First-principles data

Within DFT-HSE06, Al on Dy's site in Dy2O3 (Ia-3) (on the 8a site with 6 O neighbours at a mean 2.28 Å) (remark: this charge state isn't settled) is found to have a dNN(Al–O) at q = +4 of 1.73 angstrom and a distance of the Al atom from the lattice site, charge +4 of 0.77 angstrom.
Within DFT-HSE06, Al at the Mo position (Al_Mo) in α-molybdenum trioxide (Pnma) (remark: this charge state isn't settled) is found to have a dNN(Al–O) at q = +1 of 1.73 angstrom, a distance of the Al atom from the lattice site, charge +1 of 0.94 angstrom, a dNN(Al–O) at q = 0 of 1.82 angstrom, a distance of the Al atom from the lattice site, charge 0 of 0.61 angstrom, a dNN(Al–O) at q = -1 of 1.76 angstrom and a distance of the Al atom from the lattice site, charge -1 of 0.45 angstrom.